DFT results

CrAl2F9 (P-3m1) / r2SCAN+U / ΔE_f -3.58 eV/atom
Mg2Ba3Sb2Te2 (R-3m) / HSE06 / ΔE_f -1.42 eV/atom
LiSbSiO4 (P21) / r2SCAN+U / ΔE_f -2.35 eV/atom
ZnPtC2N2 (C2/c) / r²SCAN / ΔE_f 0.08 eV/atom
Li4Ti3O8 (F222) / r²SCAN / ΔE_f -2.92 eV/atom
FeLaSrO4 (P4/mmm) / r2SCAN+U / ΔE_f -2.87 eV/atom
AlMgLa (Imma) / r²SCAN / ΔE_f -0.35 eV/atom
Li3NiF6 (C2/m) / r2SCAN+U / ΔE_f -2.64 eV/atom
CuVF7 (P21/m) / r2SCAN+U / ΔE_f -2.43 eV/atom
Al5Au3La2 (Ibam) / r²SCAN / ΔE_f -0.78 eV/atom
Mg4BaSi2 (P42/mnm) / PBE / ΔE_f -0.23 eV/atom
ordered Rb1.5Na1.5GdBr6 (P1) / r2SCAN+rVV10 / ΔE_f -2.00 eV/atom